{"compound": "CrB-type zirconium monosilicide", "system": "+2.25% strain along [100], no Poisson relaxation", "experiment": "unstrained ZrSi (phase not stated): band gap 0 eV (metallic, no gap)", "method": "DFT-PBEsol", "theoretical band gap [eV]": 0.0}
{"compound": "Ni5AgCu4Al2", "space_group": "Cm", "method": "DFT-HSE06", "theoretical band gap [eV]": 0.0}
{"compound": "monoclinic potassium pentasulfide (K2S5)", "space_group": "C2/m, monoclinic", "method": "DFT (LDA)", "theoretical band gap [eV]": 1.3}
{"compound": "monoclinic LuTaSe4", "space_group": "P2/c, monoclinic", "system": "external pressure of 0.5 GPa", "method": "DFT-PBEsol", "theoretical band gap [eV]": 0.4}
{"compound": "monoclinic H2CdF4", "space_group": "C2/m, monoclinic", "system": "external pressure of 2.5 GPa", "method": "DFT-PBEsol", "theoretical band gap [eV]": 4.5}
{"compound": "tetragonal Nb2TiMo", "space_group": "P4/mmm, tetragonal", "system": "uniaxial strain ε = -0.5% along [001]", "method": "DFT (LDA)", "theoretical band gap [eV]": 0.0}
{"compound": "orthorhombic LiCuZnHfS4", "space_group": "P222, orthorhombic", "system": "uniaxial strain ε = +1% along [010]", "method": "DFT-HSE06", "theoretical band gap [eV]": 2.5}
{"compound": "triclinic Al4B2N2As3P", "space_group": "P1, triclinic", "system": "external pressure of 15 GPa", "method": "DFT-HSE06", "theoretical band gap [eV]": 0.5}